BeZn2Hg2Te5 [P1] / SevenNet-l3i5 (machine-learned potential) / volume 31 Å³/atom
Bi4SnSiO10 [Cm] / HSE06 hybrid DFT / volume 15 Å³/atom
InPtTa [F-43m, cubic] / r2SCAN+SOC / volume 20 Å³/atom
Co2PtCu2Al3 [Pmm2] / DFT (PBEsol) / volume 12 Å³/atom
ordered In0.25Al0.75P0.5Sb0.25As0.25 [Cm, monoclinic] / PET-MAD-S 1.6 (machine-learned potential) / volume 24 Å³/atom
HfTi3Ni2Si4 [Amm2] / MS-B86bl / volume 14 Å³/atom
Ba2Pd6SiAs [R-3m] / PET-MAD-S 1.6 (machine-learned potential) / volume 21 Å³/atom
TaTi2Si2 [P4/mbm, tetragonal] / r2SCAN meta-GGA / volume 15 Å³/atom
BiCs6SbTe6 [R3m, rhombohedral] / HSE06 hybrid DFT / volume 50 Å³/atom
HfCu2S3 [P21/m, monoclinic] / r2SCAN+D3(BJ)-ATM / volume 19 Å³/atom
HgCu2SiS2Se2 [Fmm2, orthorhombic] / r2SCAN meta-GGA / volume 21 Å³/atom
ordered GaSe0.5S0.5 [R3m, rhombohedral] / rev-vdW-DF2 / volume 23 Å³/atom